Computed values

| crystal | symmetry | system | functional | remark | energy of substitution [eV] |
|---|---|---|---|---|---|
| TaWSSe3 | #156 | Ga substitutional on W (next to 6 Se), 1 in every 6 substituted | r²SCAN | doubtful: it includes the strain energy of another functional's geometry | 3.49 |
| SnGaF5 | #15 | Bi substitutional on Sn, 1 in every 4 substituted | LDA | doubtful: it includes the strain energy of another functional's geometry | 1.42 |
| InGa3TeSe3 | #156 | Sb substitutional on Se (site 2 of 3), 1 in every 12 substituted | HSE06+D3(BJ) | doubtful: it includes the strain energy of another functional's geometry | 1.93 |
| Pt3Al | P4/mbm | Bi substituting for Pt (site 3 of 3), 1 in 24 | HSE | doubtful: a label or description may not fit the structure that was computed | 1.04 |
| WB | #15 | In substitutional on W, 1 in every 14 substituted | LDA | doubtful: it includes the strain energy of another functional's geometry | 4.06 |
| Ba2IrGaN | #123 | Sr substitutional on Ba, 1 in every 12 substituted | GGA-PBEsol | - | -0.01 |
| Hf2TiSiO8 | I-4m2 | Bi substituting for Ti, 1 in 4 | r²SCAN | - | 8.66 |
| Ti2Rh | #139 | vanadium substitutional on Ti, 1 in every 18 substituted | SevenNet-l3i5 (machine-learned potential) | - | 0.54 |
| PbRu2TiO6 | #146 | Bi substitutional on Pb, 1 in every 4 substituted | HSE | doubtful: it includes the strain energy of another functional's geometry | -0.74 |
| NbPd9Al2 | #123 | Au substitutional on Pd (site 2 of 4), 1 in every 36 substituted | GAM | doubtful: it includes the strain energy of another functional's geometry | 0.22 |
| In7GaAs7Sb | #8 | Zn substitutional on In (site 1 of 5), 1 in every 14 substituted | SCAN+rVV10 | doubtful: it includes the strain energy of another functional's geometry | 0.56 |
| Ag2Te2S | #2 | Se substitutional on Te (next to 3 Ag and 1 Te), 1 in every 12 substituted | LDA | doubtful: it includes the strain energy of another functional's geometry | -0.07 |
| Y4SnBi2 | #122 | Pb substitutional on Sn, 1 in every 4 substituted | HSE | - | 0.37 |
| InGa2AlP4 | I-4 | Se substituting for P, 1 in 16 | PET-OMat-S (machine-learned potential) | - | -0.07 |
| Ga2GeO5 | #58 | B substitutional on Ga (5-fold site), 1 in every 8 substituted | HSE | doubtful: it includes the strain energy of another functional's geometry | 0.50 |
| Hf2ZrTiN4 | #156 | C substitutional on N (next to 6 Hf), 1 in every 16 substituted | HSE | - | 1.81 |
| SnW2MoS8 | #25 | Sb substitutional on W (site 1 of 2), 1 in every 4 substituted | LDA | doubtful: it includes the strain energy of another functional's geometry | 3.88 |
| Sn5Ge7 | P-4m2 | In substituting for Ge (site 4 of 4), 1 in 14 | vdW-DF3-opt1 | - | 0.33 |
| Ba3Ti2PbO9 | #164 | F substitutional on O (next to 2 Ti), 1 in every 18 substituted | GGA-PBEsol | - | -0.93 |
| ZrPd5As | #123 | Ti substitutional on Zr, 1 in every 4 substituted | GGA-PBEsol | - | 0.78 |
| gupeiite (Fe3Si) | - | Zn substitutional on Fe (next to 4 Fe and 4 Si), 1 in every 24 substituted | r²SCAN | doubtful | 0.51 |
| VMoMn4 | #216 | Ti substitutional on Mn, 1 in every 16 substituted | r²SCAN | - | 0.04 |
| YSb4Te7 | #164 | Nb substitutional on Sb (6-fold site), 1 in every 12 substituted | HSE06+D3(BJ) | doubtful | 0.33 |
| NbSn4S6Se4 | #156 | P substitutional on Se (site 3 of 4), 1 in every 12 substituted | PET-OMat-S (machine-learned potential) | doubtful: it includes the strain energy of another functional's geometry | 1.63 |
| TiPt2S5Se | P3m1 | P substituting for Se, 1 in 4 | rVV10 | - | 1.39 |
| Cd3Zn5S5Se3 | #8 | P substitutional on Se (next to 2 Cd and 2 Zn), 1 in every 6 substituted | GGA-PBEsol | - | 1.79 |
| Ga3PAsSb | #6 | Si substitutional on Ga (site 6 of 6), 1 in every 12 substituted | SOGGA | doubtful | 1.06 |
| Ni2Ge | #194 | Zn substitutional on Ge, 1 in every 12 substituted | r²SCAN | - | 0.07 |
| cubic perovskite BaNbO3 | #221 | Li substitutional on Nb, 1 in every 8 substituted | PET-OMat-S (machine-learned potential) | - | -0.53 |
| PtCuAl6 | Pmmm | Si substituting for Al (site 1 of 3), 1 in 24 | GGA-PBEsol | - | 0.26 |
| RbNaPtAs2 | #63 | Si substitutional on As, 1 in every 16 substituted | GGA-PBEsol | - | 0.39 |
| TiCuAl5 | #160 | Zr substitutional on Ti, 1 in every 4 substituted | HSE | - | 0.12 |